{"formula": "KRbLiVTe₄", "sg": "I4̄, #82", "xc": "HSE06", "calculated band-gap energy [eV]": 1.5}